Simulation summary

According to GGA-PBEsol, the (100) surface of Mg2ScZn (space group I4/mmm) (6.8 Å film) has an average DOS within approximately ±0.2 eV of the Fermi level of 0.902 states/eV per atom. According to MVS, Y3Rh2Ag (space group P4/mmm) has an average DOS within approximately ±0.2 eV of the Fermi level of 0.592 states/eV per atom. According to HSE, the (101) surface of Ti2Ta2NbRu5 (space group P4/mmm) (12.0 Å film) has an average DOS within approximately ±0.2 eV of the Fermi level of 0.451 states/eV per atom. At the r²SCAN level, the (100) surface of Sc4AsTe3 (space group I4/mmm) (14.2 Å film) shows an average DOS within approximately ±0.2 eV of the Fermi level of 0.629 states/eV per atom. At the HSE level, the (100) surface of BaIrRhP2 (space group I-4m2) (3.9 Å film) shows an average DOS within approximately ±0.2 eV of the Fermi level of 0.897 states/eV per atom. According to mBEEF, a (110) slab of Sc5GeS4 (about 12 Å thick ({210} on the underlying cubic axes), with In for the outermost Sc) has an average DOS within approximately ±0.2 eV of the Fermi level of 0.211 states/eV per atom. According to r²SCAN, a (001) film of NbNi2 (about 11 Å thick (on the ordered crystal's own axes), with Ti for the outermost Nb) has an average DOS within approximately ±0.2 eV of the Fermi level of 0.602 states/eV per atom. According to HSE, the (001) surface of Co4AgSe8 (space group F-43m) (5.0 Å film) has an average DOS within approximately ±0.2 eV of the Fermi level of 0.459 states/eV per atom.